Crystal & Space group & Case & Functional & Result \\
\hline
Sm$_{2}$Pt$_{2}$Hg intermetallic & P4/mbm & element: H & r²SCAN & mean binding energy of the H that fills it 0.12 eV \\
half-Heusler HfPtPb & - & - & r²SCAN & density 14.48 g/cm³; energy above competing phases 23 meV/atom; cohesive energy 5.74 eV/atom \\
Gd$_{4}$Ni$_{3}$Ru$_{3}$Ga$_{2}$ intermetallic & R-3m & - & r²SCAN & formation energy -0.42 eV/atom \\
Rb$_{2}$TlPdCl$_{5}$ (rubidium thallium palladium chloride) & Cmcm & - & r²SCAN & volume 28.6 Å³/atom \\